{"formula": "methylated amorphous SiO2 (a model of SiOCH), with 2.8 Si-CH3 and 1.4 OH per nm²", "case": "reaction O-H* + Ru(tmm)(CO)3 → O-Ru(CO)3(tmm·H)* (Ru(tmm)(CO)3 = tricarbonyl(trimethylenemethane)ruthenium) at a full inhibitor layer of butyl(dimethylamino)dimethylsilane (bound by SiMe2(nBu)(NMe2) + H* → SiC6H15* + C2H7N; 0.7 per nm²), 1.45 nm² cell", "xc": "r2SCAN+rVV10", "remark": "an unconfirmed saddle; one patch of a glass that a learned potential made; the slab may have a lower form", "Bader charge of the reacting O atom at the transition state [e]": -1.47, "Bader charge of the reacting H atom at the transition state [e]": 0.60, "Bader charge of the reacting Ru atom at the transition state [e]": 0.95, "Bader charge of the reacting C atom at the transition state [e]": -0.15}